Task: estimate the HSE06 at r2SCAN's lattice result for a complex of lanthanum at the calcium position and hydrogen at an interstitial site in CaF2 (Fm-3m) (0 charge state, point group C4v).
Answer: bond length H-La (at the defect) 2.301 Å